{"formula": "the reaction Al(N(CH3)2)3Cl* → Al(N(CH3)2)2Cl* + N(CH3)2* on Al-terminated Al3Ti(110)", "xc": "optB88-vdW//rev-vdW-DF2", "remark": "this method puts whole depositions too far uphill", "reaction energy for separately adsorbed reactants and products [eV]": -0.81}
{"formula": "the reaction CHNC* → CH* + CN* on Co/Si-terminated CoSi(100)", "xc": "RPBE//rev-vdW-DF2", "remark": "not checked against measurements", "reaction energy for separately adsorbed reactants and products [eV]": -0.08}
{"formula": "Ir(111) with 3.9 O per nm² on its terrace", "case": "etch step *IrO2 + *O → IrO3(g) (the Ir is an adatom, and takes O from the terrace), 1.02 nm² cell", "xc": "rev-vdW-DF2//r²SCAN+rVV10", "remark": "not checked against measurements", "E_rxn to the adsorbed product state [eV]": 0.87}
{"formula": "amorphous SiO2 with 4.1 OH/nm²", "case": "reaction O-H* + InMe3 → O-InMe2* + CH4 (InMe3 = trimethylindium), 1.45 nm² cell", "xc": "HSE06-D3(BJ)//r²SCAN+rVV10", "remark": "not checked against measurements; one patch of a glass that a learned potential made; the slab has a lower form", "adsorbed-product state energy with respect to the isolated reactants [eV]": -2.01, "ΔE_rxn (separated reactants → separated products) [eV]": -1.85, "byproduct desorption energy, E_des [eV]": 0.16}
{"formula": "TiN(111), with a full layer of O in the places of the next N, and H on one O in three", "case": "reaction O-H* + MoOF4 → O-MoF4(OH)*, 0.93 nm² cell", "xc": "r²SCAN+rVV10", "remark": "not checked against measurements", "adsorbed-product state energy with respect to the isolated reactants [eV]": -1.47}
{"formula": "Mo(NH)I3(ad) → Mo(NH)I2(ad) + I(ad) on β-Mo2N(001) (Mo/N-terminated)", "xc": "optB88-vdW//rev-vdW-DF2", "remark": "this method puts whole depositions too far uphill; the program warned about an electronic state", "reaction energy for separately adsorbed reactants and products [eV]": -0.63}
{"formula": "elementary step CH3OH* + * → CH3O* + H* on tetragonal WSi2(112) with Si termination", "xc": "RPBE//rev-vdW-DF2", "remark": "not checked against measurements", "reaction energy for separately adsorbed reactants and products [eV]": -1.45}
{"formula": "a-Si3N4 with 4.3 NH2/nm² and 4.3 NH/nm²", "case": "reaction [CH2O3S]H* + RuO4 → [CH2O3S]ORuO2(OH)* at a full inhibitor layer of methanesulfonic acid (bound by MeSO3H + NH2* → CH3SO3* + NH3; 3.4 per nm²), 1.16 nm² cell", "xc": "r²SCAN+rVV10", "remark": "not checked against measurements; its edge-sharing tetrahedra may be unusually reactive; one patch of a glass that a learned potential made; the slab has a lower form", "adsorbed-product state energy with respect to the isolated reactants [eV]": -0.89}
{"formula": "the reaction BHCl* → BCl* + H* on Ni(111)", "xc": "r²SCAN+rVV10//rev-vdW-DF2", "remark": "not checked against measurements", "reaction energy for separately adsorbed reactants and products [eV]": -0.35}
{"formula": "the reaction Al(C2H5)F* → AlF* + C2H5* on Al-terminated Al3Ta(110)", "xc": "r²SCAN+rVV10//rev-vdW-DF2", "remark": "this method puts whole depositions too far uphill", "reaction energy for separately adsorbed reactants and products [eV]": 0.99}
{"formula": "elementary step SiCl3OC(CH3)(CHC(CH3)(O))* → SiCl2OC(CH3)(CHC(CH3)(O))* + Cl* over the Ni/Si-terminated NiSi(111) slab", "xc": "optB88-vdW//rev-vdW-DF2", "remark": "not checked against measurements; a lower, chelated state may have been missed; the surface itself rearranges", "reaction energy for separately adsorbed reactants and products [eV]": -1.45}
{"formula": "bare Ru(0001) surface", "case": "reaction [C6H15O3Si]* + HfCl4 → Cl* + [C6H15O3Si]HfCl3* at a full inhibitor layer of trimethoxy(propyl)silane (bound by Si(nPr)(OMe)3 → SiC6H15O3* + ½ H2; 1.9 per nm²), 1.57 nm² cell", "xc": "optB88-vdW//r²SCAN+rVV10", "remark": "not checked against measurements; other bonds change too", "adsorbed-product state energy with respect to the isolated reactants [eV]": -0.87}
{"formula": "dissociation of adsorbed CH3Cl into CH3* and Cl* on Si-terminated TaSi2(10-12)", "xc": "rev-vdW-DF2", "remark": "not checked against measurements", "reaction energy for separately adsorbed reactants and products [eV]": -1.82}
{"formula": "SiI2CH3(ads) → CH3(ads) + SiI2(ads) on hexagonal MoSi2(10-11) (Si termination)", "xc": "r²SCAN+rVV10//rev-vdW-DF2", "remark": "not checked against measurements; the surface itself rearranges", "reaction energy for separately adsorbed reactants and products [eV]": -0.40}
{"formula": "elementary step AlClI2* → AlClI* + I* at the Al/Sc-terminated (111) surface of Al3Sc", "xc": "rev-vdW-DF2", "remark": "this method puts whole depositions too far uphill", "reaction energy for separately adsorbed reactants and products [eV]": -0.12}
{"formula": "hydroxylated monoclinic ZrO2(-111), with 4.5 bridging OH per nm²", "case": "reaction O-H* + Ru(chd)(CO)3 → O-Ru(CO)3(chd·H)* (Ru(chd)(CO)3 = tricarbonyl(1,3-cyclohexadiene)ruthenium), 1.33 nm² cell", "xc": "optB88-vdW//r²SCAN+rVV10", "remark": "not checked against measurements", "adsorbed-product state energy with respect to the isolated reactants [eV]": -0.48}
{"formula": "BO* → B* + O* on Al/Co-terminated CoAl(110)", "xc": "RPBE//rev-vdW-DF2", "remark": "not checked against measurements", "reaction energy for separately adsorbed reactants and products [eV]": 0.90}
{"formula": "SiClOC(CH3)(CHC(CH3)(O))* → acac* + SiCl* on the Si-terminated NiSi2(111) surface", "case": "acac: acetylacetonate", "xc": "r²SCAN+rVV10//rev-vdW-DF2", "remark": "not checked against measurements", "reaction energy for separately adsorbed reactants and products [eV]": 0.92}
{"formula": "hydroxylated wurtzite ZnO(0001) surface with a bridging OH density of 5.6 nm⁻²", "case": "reaction O-H* + SiH2Cl2 → O-SiH2Cl* + HCl (first ligand exchange), 1.08 nm² cell", "xc": "HSE06-D3(BJ)//r²SCAN+rVV10", "remark": "not checked against measurements; other bonds change too; the polar slab has an unscreened field", "ΔE_rxn from the separated reactants to the separated products [eV]": -0.68}
{"formula": "bare Mo(110) surface", "case": "reaction Mo(MeCp)(CO)2(NO) → O* + C8H7MoNO2* (Mo(MeCp)(CO)2(NO) = dicarbonyl(methylcyclopentadienyl)(nitrosyl)molybdenum) at a full inhibitor layer of acetic acid (bound by AcOH → C2H3O* + O* + ½ H2; 3.9 per nm²), 1.54 nm² cell", "xc": "rev-vdW-DF2//r²SCAN+rVV10", "remark": "not checked against measurements", "adsorbed-product state energy with respect to the isolated reactants [eV]": -3.75}
{"formula": "bare W(110) surface", "case": "reaction Hf(NEtMe)4 → C12H31HfN4* + H* (by C-H scission; Hf(NEtMe)4 = tetrakis(ethylmethylamido)hafnium) at a full inhibitor layer of trimethoxy(propyl)silane (bound by Si(nPr)(OMe)3 → SiC5H13O2* + CH2O* + ½ H2; 2.0 per nm²), 1.48 nm² cell", "xc": "optB88-vdW//r²SCAN+rVV10", "remark": "not checked against measurements; a product has no bond to the surface, and might desorb; the inhibitors move aside, over an unknown barrier", "adsorbed-product state energy with respect to the isolated reactants [eV]": -0.15}
{"formula": "H/Si(110) surface, H-covered everywhere but the reaction site", "case": "reaction SbH3(g) → SbH2* + H* (dissociative adsorption) at two top atoms that surface each other across a trough (bare Si and bare Si), 1.25 nm² cell", "xc": "r²SCAN+rVV10", "remark": "not checked against measurements", "E_rxn (product vs. separated reactants) [eV]": -2.70}
{"formula": "cyclo[CH2CH2CH2CH2CH2]* → cyclo[CH2CH2CH2CH2CH]* + H* on the Al-terminated (100) surface of RuAl", "xc": "RPBE//rev-vdW-DF2", "remark": "not checked against measurements", "reaction energy for separately adsorbed reactants and products [eV]": 0.17}
{"formula": "amorphous WO3 with 4.1 OH/nm² (model of the native oxide on W)", "case": "reaction O-H* + Ru(C6H6)(chd) → O-Ru(chd)(C6H6·H)* (Ru(C6H6)(chd) = (benzene)(1,3-cyclohexadiene)ruthenium), 1.46 nm² cell", "xc": "r²SCAN+rVV10", "remark": "not checked against measurements; one patch of a glass that a learned potential made", "adsorbed-product state energy with respect to the isolated reactants [eV]": -0.92}